Computed values

compound  case  theory  remark  Ea(vacancy hop) − Ea(Ru self-hop), from barrier difference minus vacancy binding [eV]
Au-for-Ru substitution in amorphous Ru50Zr50  averaged over the different sites  RPBE on r2SCAN geometries  the same calculation in r2SCAN missed its lab check; a learned potential made the glass; sites were chosen for an easy hop of the host's atom  -0.30